DFT results

Crystal	Symmetry	Case	Method	Remark	Result
TiSi2 (titanium silicide)	Cmcm	-	RPBE on rescaled r²SCAN geometries	-	bulk density of states at the Fermi level 0.270 states/(eV atom)
aniline adsorbed on Si(100)-(2×1), with one OH and one H on each dimer, and every OH on the same side of the row	-	molecularly adsorbed at 0.85 per nm²	RPA@PBEsol//r²SCAN+rVV10	not checked against measurements	adsorption energy (negative if bound) -0.67 eV